Simulation summary

BeSnP2 (I-42d), temperature: 300 by r2SCAN -> lattice thermal conductivity in its best direction at 300 K by the Boltzmann equation in r2SCAN 36.83 W/(m K), mean lattice thermal conductivity with one isotope of each element at 300 K by the Boltzmann equation in r2SCAN 42.05 W/(m K), share of the heat-carrying phonons' scattering that is by four-phonon collisions at 300 K by the Boltzmann equation in r2SCAN 6.8 %, free path beyond which half of the heat is carried at 300 K by the Boltzmann equation in r2SCAN 431.4 nm, lattice thermal conductivity along a at 300 K by the Boltzmann equation in r2SCAN 36.83 W/(m K), lattice thermal conductivity along b at 300 K by the Boltzmann equation in r2SCAN 36.83 W/(m K)